Calculated properties

Formula & System & Method & Remark & Result \\
\hline
hydroxylated m-HfO$_2$(-111) surface (OH coverage: 2.3 nm⁻² terminal, 2.3 nm⁻² bridging) & band of the antisymmetric Hf-O stretch of O bonded to two Hf (mixed with the bend of OH bonded to two Hf; one mode per cell) at the reacting site after the step O-H* + HfCp2Cl2 → O-Hf(C5H5)2Cl* + HCl, A$_{cell}$ = 1.3 nm² & PBEsol & not checked against measurements; the product may have lower forms & infrared intensity (per cell, field normal to the surface) 180 km/mol \\
the gas-phase abstraction Al(C2H5)3 + Br → Al(C2H4)(C2H5)2 + HBr & - & CCSD(T)//ωB97X-D3(BJ) & - & reaction enthalpy at 298 K -3.2 kJ/mol \\
Si dangling bond (backed by three O) with Sb in place of the Si near the interface of SiO2 on Si0.5Ge0.5(001) strained to Si & distance from interface 2 into the amorphous SiO$_2$: 3.2 Å & HSE06 & one site in one model; shallow levels aren't counted & stable charge across the gap of Si0.5Ge0.5 0.00 e \\
a-GaZnO (Ga:Zn = 5:1) & Ga atom (bonded to 4 O at 1.82 to 1.96 Å), pristine, quenched model 4 & r2SCAN with semicore states & such values missed their lab check; a learned potential made the glass & quadrupole coupling C_Q of ⁷¹Ga 27.5 MHz \\